HoTiGe in P4/nmm was studied in PBEsol+SOC, where its magnetic moment equals 1.09 μ_B/atom.
Within r2SCAN+SOC, the point defect In(Mg) (next to 8 Mg) in Mg14YSc in P4/mmm (7.14% In) is found to have an electronic density of states near the Fermi level (within about 0.4 eV) of 0.474 states/eV per atom.
The (110) surface of Gd3CuO6 in P-1 (8.8 Å film) was studied in PBEsol+DMFT, where its largest long-lived d-shell local moment in the paramagnetic state equals 0.027 μ_B and its instantaneous d-shell moment (maximum over sites) equals 0.814 μ_B.
Fe2NiP in P1 was studied in PBEsol (remark: doubtful: it relaxed to a cell whose proportions differ from the given one's by over 8%), where its electronic density of states near the Fermi level (within about 0.4 eV) equals 0.805 states/eV per atom, its spin polarization P close to the Fermi level equals -21.98 % and its largest on-site spin moment equals 2.158 μ_B.
Within PBEsol, the (10-10) face of ordered ScTe0.5Se0.5 in R-3m (11.4 Å film) is found to have a surface energy of 0.98 J/m^2.
MnCo3B2 in Fmm2 was studied in HSE03, where its magnetic moment equals 1.23 μ_B/atom.
Within LDA, Fe4RuSi7 in Amm2 (far pair) (remark: doubtful: it includes the strain energy of another functional's geometry) is found to have a defect pairing energy (negative when pairing is favourable) of 0.302 eV.
Within rev-vdW-DF2, a sheet of MgSnSi2O6 in R3 (3 layers) (remark: doubtful) is found to have an electron affinity of 1.55 eV.